First-principles data

Within DFT-HSE06, a Zr atom (bonded to 6 O at 2.08 to 2.45 Å and 1 F at 2.16 Å; bonded to the added F; 1.8 Å into the orthorhombic Hf0.5Zr0.5O2 from the interface) at an O vacancy with added F (charge -1; 0.7 Å into the orthorhombic Hf0.5Zr0.5O2 from the interface) in a stack of orthorhombic Hf0.5Zr0.5O2(100) on amorphous SiO2 (remark: one small model of the interface; the alloy is an ordered stand-in) is found to have a ground-state IAO charge of Zr of 1.27 e.